First-principles data

## RuPdP (F-43m)
r2SCAN results
ρ(300 K): 5.3 μΩ-cm

## Li3Te (Pm-3m), on the lattice of Ag3Te
r2SCAN results
ρ(300 K): 23.6 μΩ-cm

## Ca2Rh (I4/mcm)
PBEsol results
ρ(300 K): 13.8 μΩ-cm

## VRh2Pd (P4/mmm)
PBEsol results
ρ(300 K): 23.7 μΩ-cm